Calculated properties

## TiGaGe(131) surface (Cmcm)
r2SCAN meta-GGA results
electron work function: 4.16 eV

## Mg4Ag2Ga5(203) surface (P2/m)
r2SCAN meta-GGA results
electron work function: 4.14 eV

## HfAu2 (I4/mmm), (110) surface
DFT (PBEsol) results
electron work function: 4.54 eV

## LiHf4N5(310) surface (I4/m)
r2SCAN meta-GGA results
electron work function: 2.12 eV

## HfZr2N(010) surface (Cmc2_1)
r2SCAN+rVV10 results
electron work function: 3.48 eV

## Y4UPd15(113) surface (P4/mmm)
r2SCAN meta-GGA results
electron work function: 3.91 eV

## Zr2ZnAs (P21/m), (100) surface
r2SCAN meta-GGA results
electron work function: 4.24 eV

## Sm3GaC(110) surface (Pm-3m)
r2SCAN meta-GGA results
electron work function: 2.26 eV

## La2ScSi2(221) surface (P4/mbm)
r2SCAN+rVV10 results
electron work function: 3.07 eV

## Sc2CuGa8(113) surface (P4/mmm)
r2SCAN meta-GGA results
electron work function: 4.32 eV

## MgHf5N5(010) surface (C2/m)
r2SCAN meta-GGA results
electron work function: 2.61 eV

## A15 Ta3Au(211) surface (Pm-3n)
r2SCAN meta-GGA results
electron work function: 4.13 eV

## SrIr2Ge2 (I4/mmm), (105) surface
DFT-LDA results
electron work function: 3.64 eV

## Cu4Te5Se(201) surface (Pmmn)
r2SCAN meta-GGA results
electron work function: 5.11 eV

## YCu4Si2 (Cmmm), (150) surface
r2SCAN meta-GGA results
electron work function: 4.19 eV

## scheelite-type EuMoO4(001) surface
r2SCAN+U results
electron work function: 4.13 eV

## Zr3Ti2Ga3(0001) surface (P6_3/mcm)
r2SCAN meta-GGA results
electron work function: 3.53 eV

## Ti3TaN2(101) surface (P2_1/m)
r2SCAN meta-GGA results
electron work function: 3.54 eV

## Ho2Pd2Pb(100) surface (P4/mbm)
r2SCAN meta-GGA results
electron work function: 3.24 eV

## HfZrTc2(210) surface (Fm-3m)
r2SCAN meta-GGA results
electron work function: 3.89 eV

## CuAu8(301) surface (I4/mmm)
r2SCAN meta-GGA results
electron work function: 5.20 eV

## Hf2MoIn(111) surface (Fm-3m)
r2SCAN meta-GGA results
electron work function: 4.00 eV

## GdIn(101) surface (P4/mmm)
r2SCAN meta-GGA results
electron work function: 3.63 eV

## Ca3Bi2O(110) surface (Pbam)
r2SCAN+rVV10 results
electron work function: 3.81 eV

## RhIr4(101) surface (I4/m)
r2SCAN+rVV10 results
electron work function: 5.01 eV

## ScPd5Sb (P4/mmm), (112) surface
r2SCAN meta-GGA results
electron work function: 4.62 eV

## TbTiP(001) surface (P4/nmm)
r2SCAN meta-GGA results
electron work function: 2.73 eV

## NiAuIn2 (P-3m1), (02-21) surface, no spin
r2SCAN meta-GGA results
electron work function: 4.22 eV

## SrAg5(11-21) surface (P6/mmm)
r2SCAN meta-GGA results
electron work function: 3.56 eV

## Nb4FeP(332) surface (I422)
r2SCAN meta-GGA results
electron work function: 4.07 eV

## Mn2Ga3(170) surface (Cmmm)
r2SCAN meta-GGA results
electron work function: 4.48 eV

## Mg2PdCu3(01-12) surface (R-3m)
r2SCAN meta-GGA results
electron work function: 4.00 eV